Calculated properties

We ran ωB97M-V/SMD//B3LYP-D4 on the wet-chemical oxidation by aqueous H2SO5 of the Si-Si bond of Si(OH)F-Si on a Si(100)-like edge of a 10-atom Si cage cluster passivated with H (3 additional explicit water molecules, 1 M preassociated etchant, stepwise oxidation) (remark: this method missed its lab check) and found that its electronic energy ΔE of the prereaction complex referenced to the free reactants is -41.7 kJ mol⁻¹, its ΔE_el(separated reactants → TS1, Si–O formation + H transfer) is 2.9 kJ mol⁻¹, its electronic energy of the adduct intermediate relative to the separated reactants is -11.8 kJ mol⁻¹, its ZPE-uncorrected electronic energy of TS2 relative to separated reactants, Si-O forming, Si-Si and O-O breaking plus H transfer is 3.0 kJ mol⁻¹ and its electronic energy ΔE of the product complex referenced to the free reactants is -572.5 kJ mol⁻¹.